At the PBEsol level, TiNbB2 (titanium niobium boride) (space group No. 31) (remark: doubtful: it includes the strain energy of another functional's geometry) shows a formation energy of -0.9 eV per atom. When MoN (phase not stated) is measured, the formation enthalpy is -70 kJ/mol. At the PBEsol level, MoN (space group P63/mmc) shows a formation energy of -0.6 eV per atom.